{"compound": "orthorhombic AsErSe", "space_group": "Pnma", "method": "r²SCAN", "theoretical density [g/cc]": 8.18, "decomposition energy (negative if stable) [meV per atom]": -27, "density of states at the Fermi level [per eV per atom]": 0.01}
{"compound": "hexagonal RbSc3Te4", "space_group": "P63/mmc", "method": "r²SCAN", "theoretical density [g/cc]": 5.12, "decomposition energy (negative if stable) [meV per atom]": 38, "atomisation energy per atom [eV atom⁻¹]": 4.11, "density of states at the Fermi level [per eV per atom]": 0.55}
{"compound": "orthorhombic Hf4O32PbSr23", "space_group": "Cmmm", "method": "r2SCAN0", "theoretical density [g/cc]": 5.56, "decomposition energy (negative if stable) [meV per atom]": 33}
{"compound": "rhombohedral Sb2Se2Te", "space_group": "R-3m", "method": "r2SCAN+D4", "theoretical density [g/cc]": 6.02, "decomposition energy (negative if stable) [meV per atom]": 48}
{"compound": "cubic Pr3Sn", "space_group": "Pm-3m", "method": "r²SCAN", "theoretical density [g/cc]": 7.24, "decomposition energy (negative if stable) [meV per atom]": 21, "density of states at the Fermi level [per eV per atom]": 1.24}
{"compound": "orthorhombic NiSc4Te", "space_group": "Pnma", "method": "r²SCAN", "theoretical density [g/cc]": 4.81, "decomposition energy (negative if stable) [meV per atom]": 13, "atomisation energy per atom [eV atom⁻¹]": 4.47, "density of states at the Fermi level [per eV per atom]": 0.89}
{"compound": "hcp hafnium metal", "system": "treated as non-magnetic", "method": "r²SCAN", "theoretical density [g/cc]": 13.26, "atomisation energy per atom [eV atom⁻¹]": 6.36, "density of states at the Fermi level [per eV per atom]": 0.621, "experiment": "Hf (P63/mmc): cohesive energy 619.4 kJ/mol, or 6.42 eV per atom; Hf (hcp, P63/mmc): density 13.3 g/cm³ (298 K)"}
{"compound": "Ta3Cr3N", "space_group": "Fd-3m", "method": "GGA-PBEsol", "theoretical density [g/cc]": 13.01, "decomposition energy (negative if stable) [meV per atom]": -10, "density of states at the Fermi level [per eV per atom]": 1.06}
{"compound": "Ba2MgMoO6", "space_group": "Fm-3m", "method": "r²SCAN", "theoretical density [g/cc]": 6.14, "decomposition energy (negative if stable) [meV per atom]": -38, "atomisation energy per atom [eV atom⁻¹]": 5.74}
{"compound": "tetragonal Cr2La3N6", "space_group": "I4/mmm", "method": "r2SCAN+rVV10", "theoretical density [g/cc]": 6.82, "decomposition energy (negative if stable) [meV per atom]": 109, "atomisation energy per atom [eV atom⁻¹]": 5.71, "density of states at the Fermi level [per eV per atom]": 0.36}
{"compound": "CaNiIn4", "space_group": "Cmcm", "method": "r²SCAN", "theoretical density [g/cc]": 6.90, "decomposition energy (negative if stable) [meV per atom]": 14, "atomisation energy per atom [eV atom⁻¹]": 3.10, "density of states at the Fermi level [per eV per atom]": 0.33}
{"compound": "tetragonal Ga2Pd5Tb", "space_group": "I4/mmm", "method": "r²SCAN", "theoretical density [g/cc]": 10.89, "decomposition energy (negative if stable) [meV per atom]": 8, "density of states at the Fermi level [per eV per atom]": 0.23}
{"compound": "BeZn15Ge16P32", "space_group": "I-4", "method": "r²SCAN", "theoretical density [g/cc]": 4.13, "decomposition energy (negative if stable) [meV per atom]": 2, "atomisation energy per atom [eV atom⁻¹]": 3.36}
{"compound": "UAlGe2", "space_group": "P4/mmm", "method": "r²SCAN", "theoretical density [g/cc]": 8.97, "decomposition energy (negative if stable) [meV per atom]": -25, "atomisation energy per atom [eV atom⁻¹]": 4.56, "density of states at the Fermi level [per eV per atom]": 0.61}
{"compound": "Mg2GaSbN4", "space_group": "Pc", "method": "r²SCAN", "theoretical density [g/cc]": 4.77, "atomisation energy per atom [eV atom⁻¹]": 4.06}
{"compound": "triclinic O36VY17Zr6", "space_group": "P1", "method": "r²SCAN", "theoretical density [g/cc]": 5.20, "decomposition energy (negative if stable) [meV per atom]": 91, "atomisation energy per atom [eV atom⁻¹]": 7.17}
{"compound": "In3Te2", "space_group": "R-3m", "method": "r2SCAN+rVV10", "theoretical density [g/cc]": 6.61, "decomposition energy (negative if stable) [meV per atom]": 15, "atomisation energy per atom [eV atom⁻¹]": 2.93, "density of states at the Fermi level [per eV per atom]": 0.33}
{"compound": "tetragonal Cu2Ni5Ta", "space_group": "I4/mmm", "method": "r²SCAN", "theoretical density [g/cc]": 10.89, "decomposition energy (negative if stable) [meV per atom]": 22, "atomisation energy per atom [eV atom⁻¹]": 5.02, "density of states at the Fermi level [per eV per atom]": 0.49}
{"compound": "La4Pt3Te", "space_group": "P63/mmc", "method": "r²SCAN", "theoretical density [g/cc]": 9.01, "decomposition energy (negative if stable) [meV per atom]": 18, "atomisation energy per atom [eV atom⁻¹]": 5.77, "density of states at the Fermi level [per eV per atom]": 0.19}
{"compound": "tetragonal ordered Cd0.75Zn0.25Se", "space_group": "I-42m", "method": "r2SCAN+rVV10", "theoretical density [g/cc]": 5.57, "decomposition energy (negative if stable) [meV per atom]": 5, "atomisation energy per atom [eV atom⁻¹]": 2.81}
{"compound": "tetragonal CuGaTe4Zn2", "space_group": "I-42m", "method": "r²SCAN", "theoretical density [g/cc]": 5.76, "decomposition energy (negative if stable) [meV per atom]": 5, "atomisation energy per atom [eV atom⁻¹]": 2.80}
{"compound": "BaSeO3", "space_group": "P21/m", "method": "r²SCAN", "theoretical density [g/cc]": 5.02, "decomposition energy (negative if stable) [meV per atom]": -139, "atomisation energy per atom [eV atom⁻¹]": 4.68}
{"compound": "hexagonal HgLaMg", "space_group": "P-62m", "method": "r2SCAN+rVV10", "theoretical density [g/cc]": 7.54, "decomposition energy (negative if stable) [meV per atom]": -54, "atomisation energy per atom [eV atom⁻¹]": 2.75, "density of states at the Fermi level [per eV per atom]": 0.76}
{"compound": "orthorhombic Al4La3", "space_group": "Immm", "method": "r²SCAN", "theoretical density [g/cc]": 4.41, "decomposition energy (negative if stable) [meV per atom]": 49, "atomisation energy per atom [eV atom⁻¹]": 4.19, "density of states at the Fermi level [per eV per atom]": 0.61}